First-principles data

tetragonal (P42/nmc) ZrO2 with Y on 6.25% of the cation sites, compensating vacancies on 1.56% of the O sites and uncompensated vacancies on 3.12% of the O sites, stress-free, one quasi-random Zr30Y2O61 cell / DFT-PBEsol (remark: the same calculation in r2SCAN+rVV10 missed its lab check) / mean static dielectric constant at fixed strain 42.5 / lowest principal clamped static permittivity ε^S 23.9 / intermediate principal value of the clamped static dielectric tensor 46.5 / highest principal static relative permittivity at constant strain 57.3
a-AlN, reaction Al-N + HCl → Al-Cl + H-N of one molecule with one Al-N bond, at one representative 1.89 Å Al–N bond, attacked Al coordinated by 4 N, leaving N by 4 Al at 100°, 121° and 122° to that bond / PBE0-D3(BJ) on r2SCAN+rVV10 geometries (remark: a learned potential made the glass) / calculated E$_g$(Γ) before the molecule arrives 4.14 eV
Mg-doped GaN (P63mc, 1.39% of Ga sites substituted, 6.1×10²⁰ cm⁻³), neutral dopants in a periodic supercell, undoped r2SCAN lattice parameters, without SOC / DFT-r2SCAN (remark: the same calculation in HSE06 missed its lab check) / calculated band gap change of the undoped host at the same hole concentration in a jellium background 0.015 eV / upward shift of the absorption onset energy (pristine host, same hole density, uniform neutralising background) 0.186 eV / hole effective mass from the plasma frequency (undoped host in jellium, same p) 1.48 mₑ / unscreened plasma energy of the pristine host with as many holes and a uniform compensating background charge 0.754 eV
amorphous InGaZnO$_4$, Ga atom (bonded to 5 O; 3.62 Å from the defect) at an O vacancy (charge +2; the missing O was bonded to 2 In, 1 Ga and 1 Zn; nearest metals In at 2.3 Å, Zn at 2.4 Å, In at 2.5 Å, Ga at 2.8 Å and Zn at 3.3 Å) / DFT-r2SCAN (remark: not checked against measurements; a learned potential made the glass; without the cell's charged background, about 0.2 eV higher per unit of positive charge; with the core hole its sign may differ) / ΔE$_B$(Ga 1s, initial state) with respect to the pristine-film Ga average -0.42 eV / initial-state ΔBE(Ga 1s) vs. the same atom without the defect -0.10 eV